DFT results

[r2SCAN] InP [F-43m], in biaxial tension in (100), equal strains in the plane, free along its normal: length of the most stretched In–P bond at 10% biaxial strain = 2.638 Å, length of the most stretched In–P bond at 12% biaxial strain = 2.656 Å, length of the most stretched In–P bond at 14% biaxial strain = 2.674 Å, length of the most stretched In–P bond at 16% biaxial strain = 2.694 Å, length of the most stretched In–P bond at 18% biaxial strain = 2.714 Å, length of the most stretched In–P bond at 20% biaxial strain = 2.730 Å